Computed values

VKP2S7 in C2, No. 5, at 300 K | r²SCAN | frequency below which heat is carried (50%) 59 cm-1 | frequency below which heat is carried (90%) 262 cm-1